First-principles data

[PET-OMat-S (machine-learned potential)] PbSiGeC [I212121]: incompressibility = 70 GPa
[optB88-vdW] Ta3W4 [R3]: mean density of states in a window of roughly ±0.4 eV centred on EF = 0.568 states/eV per atom